Simulation summary

Within r2SCAN+rVV10 shifted to the HSE06 gap, Ba$_{3}$Th$_{2}$ZrAs$_{6}$ in C2/m is found to have a refractive index (589 nm, 30° from c) of 2.93, an index of refraction at 589 nm along a principal axis tilted 11° from a of 3.45 and an index of refraction along b at a wavelength of 589 nm of 3.57. Within r2SCAN shifted to the HSE06 gap, orthorhombic RbK₃P₂O₇ in C222₁, no. 20 is found to have a RI at 589 nm (along a) of 1.53, an index of refraction along b at a wavelength of 589 nm of 1.54 and a refractive index n in the crystallographic c direction at λ = 589 nm of 1.53. Within r2SCAN+rVV10 shifted to the HSE06 gap, C$_{17}$H$_{16}$O$_{3}$S in P-1 is found to have a refractive index at 589 nm nearly normal to the bc plane of 1.71, a real part of the refractive index at 589 nm with the electric field 15° off the b axis of 1.85 and a refractive index (589 nm, 14° from c) of 2.01. Within r2SCAN+U+rVV10 shifted to the HSE06 gap, CsCuNiCl$_{6}$ in C2 is found to have an index of refraction along b at a wavelength of 589 nm of 0.87, an index of refraction at 589 nm along a principal axis tilted 36° from a of 1.66 and a refractive index (589 nm, 42° from c) of 1.84. Within r2SCAN shifted to the HSE06 gap, La$_{2}$HgOsO$_{8}$ in C2/m is found to have an index of refraction along b at a wavelength of 589 nm of 2.95, an index of refraction at 589 nm along a principal axis tilted 34° from a of 3.15 and a refractive index (589 nm, 39° from c) of 3.39. C6H10Cl2N4 in P21/c was studied in r2SCAN+rVV10 shifted to the HSE06 gap, where its RI at 589 nm (along a) equals 1.86, its index of refraction at 589 nm for light polarized perpendicular to the ab-plane equals 1.93 and its index of refraction along b at a wavelength of 589 nm equals 2.94. Within r2SCAN+rVV10 shifted to the HSE06 gap, Cs$_{3}$ZnCl$_{5}$ in I4/mcm is found to have a n$_{⊥c}$ (λ = 589 nm) of 1.68 and a refractive index n in the crystallographic c direction at λ = 589 nm of 1.67. Na2Mg2O3 in P21/c was studied in r2SCAN shifted to the HSE06 gap, where its index of refraction along b at a wavelength of 589 nm equals 1.63, its refractive index (589 nm, 56° from c) equals 1.64 and its index of refraction at 589 nm along a principal axis tilted 28° from a equals 1.65. NaGaGe$_{2}$O$_{6}$ pyroxene was studied in r2SCAN shifted to the HSE06 gap, where its refractive index (589 nm, 4° from c) equals 1.77, its index of refraction along b at a wavelength of 589 nm equals 1.78 and its refractive index at 589 nm nearly normal to the bc plane equals 1.80. Sr2Co(CO3)F5 in P21/c was studied in r2SCAN+U shifted to the HSE06 gap, where its index of refraction along b at a wavelength of 589 nm equals 1.56, its index of refraction at 589 nm along a principal axis tilted 37° from a equals 1.63 and its refractive index (589 nm, 53° from c) equals 1.72. Within r2SCAN shifted to the HSE06 gap, Cs$_{2}$NaBrF$_{6}$ in I4/mmm is found to have a n$_{⊥c}$ (λ = 589 nm) of 1.66 and a refractive index n in the crystallographic c direction at λ = 589 nm of 1.45. C12H10MnN4O10 in C2/c was studied in r2SCAN+rVV10 shifted to the HSE06 gap, where its index of refraction along b at a wavelength of 589 nm equals 1.70, its refractive index (589 nm, 32° from c) equals 1.75 and its index of refraction at 589 nm along a principal axis tilted 56° from a equals 1.89. Within r2SCAN+rVV10 shifted to the HSE06 gap, CuGaF$_{6}$ in C2/m is found to have an index of refraction along b at a wavelength of 589 nm of 1.63, a refractive index (589 nm, 37° from c) of 1.71 and an index of refraction at 589 nm along a principal axis tilted 51° from a of 1.80. C$_{4}$H$_{6}$N$_{8}$O$_{4}$ in Fdd2 was studied in r2SCAN+rVV10 shifted to the HSE06 gap, where its RI at 589 nm (along a) equals 1.83, its index of refraction along b at a wavelength of 589 nm equals 1.97 and its refractive index n in the crystallographic c direction at λ = 589 nm equals 1.70. ScMoO$_{4}$Br in C2/m was studied in r2SCAN shifted to the HSE06 gap, where its index of refraction along b at a wavelength of 589 nm equals 1.98, its index of refraction at 589 nm along a principal axis tilted 12° from a equals 1.99 and its refractive index (589 nm, 41° from c) equals 2.02. Within r2SCAN shifted to the HSE06 gap, GaNbF$_{6}$ in P312 is found to have a n$_{⊥c}$ (λ = 589 nm) of 1.66 and a refractive index n in the crystallographic c direction at λ = 589 nm of 1.69. CsTl$_{2}$ClF$_{2}$ in P2$_{1}$/m was studied in r2SCAN+rVV10 shifted to the HSE06 gap, where its refractive index (589 nm, 3° from c) equals 1.90, its index of refraction along b at a wavelength of 589 nm equals 1.95 and its refractive index at 589 nm nearly normal to the bc plane equals 2.00. CsLiTeBr6 in P312 was studied in r2SCAN shifted to the HSE06 gap + spin-orbit coupling, where its n$_{⊥c}$ (λ = 589 nm) equals 2.28 and its refractive index n in the crystallographic c direction at λ = 589 nm equals 2.21. Within r2SCAN+rVV10 shifted to the HSE06 gap, C$_{9}$H$_{10}$ClF$_{2}$NPd in P-1 is found to have a refractive index (589 nm, 51° from c) of 1.61, a real part of the refractive index at 589 nm with the electric field 17° off the b axis of 1.90 and an index of refraction at 589 nm along a principal axis tilted 41° from a of 1.98. K$_{2}$Cd$_{2}$IrO$_{6}$ in C2/m was studied in r2SCAN shifted to the HSE06 gap, where its index of refraction along b at a wavelength of 589 nm equals 3.71, its refractive index approximately perpendicular to (001) at a wavelength of 589 nm equals 2.27 and its index of refraction at 589 nm along a principal axis tilted 3° from a equals 3.94. MnPdBr$_{6}$ in C2/m was studied in r2SCAN+U+rVV10 shifted to the HSE06 gap, where its refractive index (589 nm, 47° from c) equals 2.88, its index of refraction along b at a wavelength of 589 nm equals 3.14 and its index of refraction at 589 nm along a principal axis tilted 28° from a equals 3.92. BaIn$_{2}$O$_{4}$ in P2$_{1}$/c was studied in r2SCAN shifted to the HSE06 gap, where its index of refraction at 589 nm along a principal axis tilted 21° from a equals 2.06, its index of refraction along b at a wavelength of 589 nm equals 2.07 and its refractive index (589 nm, 41° from c) equals 2.08. Rb$_{3}$Bi$_{2}$InS$_{6}$ in C2/m was studied in r2SCAN shifted to the HSE06 gap + spin-orbit coupling, where its index of refraction at 589 nm for light polarized perpendicular to the ab-plane equals 2.78, its RI at 589 nm (along a) equals 3.23 and its index of refraction along b at a wavelength of 589 nm equals 3.23. Within r2SCAN+rVV10 shifted to the HSE06 gap, TlIn$_{2}$NpI$_{6}$ in R3 is found to have a n$_{⊥c}$ (λ = 589 nm) of 2.25 and a refractive index n in the crystallographic c direction at λ = 589 nm of 2.21.